First-principles data

[r2SCAN+rVV10] hydroxylated α-Al2O3(0001) slab bearing 15.3 bridging OH per square nanometer of surface, band of the Hf-O stretch of O bonded to two Al and Hf (mixed with the Al-O stretch of O bonded to two Al and Hf; one mode per cell) at the reacting site after the step O-H* + HfBr4 → O-HfBr3* + HBr, 1.4 nm² cell (remark: such values missed their lab check in r2SCAN+rVV10; the product may have lower forms): harmonic wavenumber = 762 cm-1, harmonic wavenumber with D in place of H = 759 cm-1
[DFT (PBEsol)] pristine Ru(0001) slab, band of the rock of CH3 bonded to C (mixed with the antisymmetric N-C stretch of CH bonded to two C and N; the highest in wavenumber of 5 such; 2 modes per cell) at the reacting site after the step SiH3(NiPr2) → SiH3* + NiPr2*, 1.0 nm² cell (remark: such values missed their lab check in r2SCAN+rVV10; the product may have lower forms): harmonic wavenumber (intensity-weighted mean) = 1143 cm-1
[rev-vdW-DF2] α-cristobalite SiO2(101) with 4.9 single silanols per nm², band of the Si-O stretch of OH bonded to Si (mixed with the motion of the slab's own bonds; the lower in wavenumber of 2 such; 3 modes per cell) at the reacting site after the step O-SiMe3* + MoO2Cl2 → O-MoO2Cl* + SiMe3Cl (earlier: SiMe3(NMe2) binds at O-H and loses NMe2 as HNMe2), 1.6 nm² cell (remark: such values missed their lab check in r2SCAN+rVV10; the product may have lower forms): harmonic wavenumber (intensity-weighted mean) = 899 cm-1
[DFT (PBEsol)] pristine Cu(111) slab, band of the C-C stretch of CH bonded to two C and Ru (the lower in wavenumber of 2 such; one mode per cell) at the reacting site after the step RuCp2 → Ru(C5H5)* + C5H5*, 0.9 nm² cell (remark: such values missed their lab check in r2SCAN+rVV10; the product may have lower forms): harmonic wavenumber = 1105 cm-1
[r2SCAN+rVV10] bare Mo(110), band of the rock of CH3 bonded to C (mixed with the bend of CH bonded to two C and N; the 4th highest in wavenumber of 8 such; 2 modes per cell) at the reacting site after the step SiH3(NiPr2) → SiH3* + NiPr2*, 1.1 nm² cell (remark: such values missed their lab check in r2SCAN+rVV10; the product may have lower forms): harmonic wavenumber (intensity-weighted mean) = 880 cm-1, harmonic wavenumber with D in place of H = 642 cm-1
[RPBE at r2SCAN's lattice] polar orthorhombic HfO2 (Pca2_1), nitrogen–yttrium defect pair (NO–YHf), charge +1, at a 3-fold site of O, C1 symmetry, local vibrational mode: the only one, mainly a stretch of O-N (remark: its lab check passed, but had no case like this): harmonic wavenumber = 1012 cm-1
[r2SCAN+rVV10] amorphous InGaZnO4 with 6.9 OH per nm², gain peak (mostly the O-H stretch of hydrogen-bonded OH bonded to Ga and In) in the infrared difference spectrum (after less before, reacting groups only, field normal to the surface, 20 cm-1 line width) of the step O-MoO2Cl* + H2O → O-MoO2(OH)* + HCl (earlier: MoO2Cl2 binds at O-H and loses Cl as HCl), 1.2 nm² cell (remark: such values missed their lab check in r2SCAN+rVV10; one small patch, and a learned potential made the glass; the product may have lower forms): harmonic wavenumber = 3602 cm-1
[DFT (r2SCAN)] C (Fd-3m), interstitial C, charge -2, Cs symmetry, local vibrational mode: the 3rd highest of 3 found about its light atoms (remark: the structure may be metastable in r2SCAN): harmonic wavenumber = 1464 cm-1, harmonic wavenumber (¹³C in place of ¹²C at the defect's C) = 1442 cm-1
[r2SCAN+rVV10] silicon (001) (clean, 2x1 reconstruction), gain peak (mostly the antisymmetric Ge-H stretch of GeH2 bonded to two Ge) in the infrared difference spectrum (after less before, reacting groups only, field normal to the surface, 20 cm-1 line width) of the step Ge2H6(g) → Ge2H5* + H* (at the two atoms of one dimer (bare Si and bare Ge)), 2.4 nm² cell (remark: the product may have lower forms): harmonic wavenumber = 2143 cm-1
[DFT (r2SCAN)] InP, phosphorus–phosphorus defect pair (PIn–PIn), charge -2, C1 symmetry, local vibrational mode: the 5th highest of 10 found about its light atoms (remark: further local modes may be missing): harmonic wavenumber = 370 cm-1
[r2SCAN+rVV10] β-Si3N4(0001) covered with NH2 (6.0 nm⁻²) and NH (6.0 nm⁻²), band of the symmetric C-H stretch of CH3 bonded to O (2 modes per cell) at the reacting site after the step N-H* + Si(nPr)(OMe)3 → N-Si(nPr)(OMe)2* + MeOH, 1.5 nm² cell (remark: such values missed their lab check in r2SCAN+rVV10; the product may have lower forms): harmonic wavenumber (intensity-weighted mean) = 2979 cm-1, anharmonic wavenumber (Morse estimate) = 2846 cm-1, harmonic wavenumber with D in place of H = 2133 cm-1
[PBEsol at r2SCAN's lattice] GaN, cadmium–beryllium defect pair (Cd_Ga–Be_i), charge +1, C1 but nearly Cs symmetry, local vibrational mode: the 2nd highest of 7: harmonic wavenumber = 813 cm-1